Be2Ti2C3 (P6_3/mmc) by phonons alone in r2SCAN, at 300 K -> electron λ_mfp (300 K, r2SCAN) 9.5 nm
Au9PdMgSc4 (I4) by phonons alone in r2SCAN, at 300 K -> electron λ_mfp (300 K, r2SCAN) 11.4 nm
BaCaAg10 (P6/mmm) by phonons alone in r2SCAN, at 300 K -> electron λ_mfp (300 K, r2SCAN) 11.4 nm
Zr3B4C (R-3m) by phonons alone in r2SCAN, at 300 K -> electron λ_mfp (300 K, r2SCAN) 36.5 nm